{"compound": "amorphous InGaZnO4 with a low mass density of 4.75 g cm⁻³", "system": "Zn atom (neighbours O at 1.83 and 2.09 Å; H at 1.63 Å; nearest metal In at 2.76 Å; 1.63 Å from the defect) at an O vacancy holding one H (charge 0; as H on metal; the missing O was bonded to 2 In and 1 Zn; nearest metals Zn at 1.7 Å, In at 2.3 Å, In at 2.4 Å, Ga at 3.2 Å and Ga at 3.7 Å)", "method": "HSE06 on r²SCAN geometries", "remark": "not checked against measurements; a learned potential made the glass; the isotropic part lacks core polarization; this form is never the stable one in HSE06", "A_iso(⁶⁷Zn) [MHz]": 0.3, "⁶⁷Zn hyperfine tensor eigenvalue closest to zero [MHz]": -4.1, "intermediate-magnitude principal component of the zinc-67 hyperfine interaction [MHz]": -5.8, "largest-magnitude principal value of the ⁶⁷Zn hyperfine tensor [MHz]": 10.9}